Computed values

Q: What does optB86b-vdW give for the point defect Fe_Ir^× in Fe7Ir in I4/mmm, no. 139 (32-atom cell, Fe-rich) (remark: doubtful: it includes the strain energy of another functional's geometry)?
A: The formation energy E_f is -0.13 eV.

Task: estimate the r2SCAN+rVV10 result for the point defect Va_Ag^× in BaAgAuSnSe4 in C2, no. 5 (32-atom cell, from the pure elements).
Answer: formation energy E_f 0.49 eV

Q: What does optB88-vdW give for the point defect Al_Zn^× (site 1 of 2) in Zr4Zn3Al in P4/mmm, no. 123 (32-atom cell, from the pure elements) (remark: doubtful: it includes the strain energy of another functional's geometry)?
A: The formation energy E_f is -0.29 eV.

Q: What does LDA give for the point defect Sb_Al^× in ordered Ga0.5Al0.5P0.75Sb0.25 in C2, no. 5 (32-atom cell, from the pure elements) (remark: doubtful: it includes the strain energy of another functional's geometry)?
A: The formation energy E_f is 2.48 eV.

Task: estimate the rev-vdW-DF2 result for the point defect Va_W^× (site 1 of 2) in TaW2MoSe8 in Cm, no. 8 (24-atom cell, from the pure elements) (remark: doubtful: it includes the strain energy of another functional's geometry).
Answer: formation energy E_f 4.35 eV

Q: What does HSE06 give for the point defect Va_Pd^× in Zr2PdCu3In2 in P-4m2, no. 115 (32-atom cell, from the pure elements) (remark: doubtful: it includes the strain energy of another functional's geometry)?
A: The formation energy E_f is 2.00 eV.

Task: estimate the r2SCAN result for the point defect Va_Ge^× (site 4 of 4) in ordered GeS0.25Se0.75 in Pc, no. 7 (32-atom cell, from the pure elements) (remark: doubtful: it includes the strain energy of another functional's geometry).
Answer: formation energy E_f 1.11 eV

Task: estimate the N12 result for neutral antisite vanadium on the Nb sublattice (site 4 of 4) in NbVCo2Ge2 in Pm, no. 6 (48-atom cell, from the pure elements) (remark: doubtful: it includes the strain energy of another functional's geometry).
Answer: formation energy E_f 0.51 eV

Task: estimate the LDA result for the point defect Va_S^× in ordered CdS0.8Se0.2 in I-4, no. 82 (30-atom cell, from the pure elements) (remark: doubtful: it includes the strain energy of another functional's geometry).
Answer: formation energy E_f 3.17 eV

Q: What does vdW-DF3-opt1 give for the point defect Va_In^× (3-fold site) in In2S (diindium sulfide) in R-3m, no. 166 (24-atom cell, In-rich) (remark: doubtful: it includes the strain energy of another functional's geometry)?
A: The formation energy E_f is 0.15 eV.

Task: estimate the LDA result for the point defect Ni_As^× (site 2 of 3) in Ca2Pd3NiAs4 in P-4m2, no. 115 (30-atom cell, from the pure elements) (remark: doubtful: it includes the strain energy of another functional's geometry).
Answer: formation energy E_f 1.15 eV

Q: What does r2SCAN give for a neutral Sr vacancy in SrPd2Ga in P63/mmc (32-atom cell, from the pure elements) (remark: doubtful)?
A: The formation energy E_f is 3.29 eV.